Simulation summary

Crystal	Space group	Case	Functional	Near-Fermi-level density of states (DOS, window half-width ≈ 0.2 eV) [states/eV per atom]
tetragonal Ru5NbTi4 (101)	#83	11.2 Å film	LDA	0.679